{"formula": "C9H16ClCuNO8", "sg": "P-1", "xc": "r²SCAN+rVV10 shifted to the HSE06 gap", "principal refractive index at 589 nm (32° from a)": 1.55, "refractive index at 589 nm at 32° to the c axis": 1.61, "refractive index n at 58° from [010] (λ = 589 nm)": 1.68}
{"formula": "Ba2 S5 Sn2", "sg": "C2/m", "xc": "r²SCAN+rVV10", "mean Bader atomic volume of barium [Å3]": 28.2, "mean Bader atomic volume of tin [Å3]": 20.4, "mean Bader atomic volume of sulfur [Å3]": 31.3}
{"formula": "SmCoSi2", "sg": "Cmcm", "xc": "r2SCAN", "absorption cross section per particle volume (C_abs/V) for a small sphere immersed in water, 400 to 700 nm [μm²/μm³]": 16, "absorption cross section per particle volume (C_abs/V) for a small sphere immersed in water, 700 to 1350 nm [μm²/μm³]": 8.2}
{"formula": "H4 Pa2 Te3", "sg": "C2/m", "xc": "r2SCAN", "energy above the convex hull [meV per atom]": 78, "cohesive energy per atom [eV per atom]": 3.88, "calculated density [g/cm3]": 9.25, "ΔEf with SOC [eV per atom]": -0.686}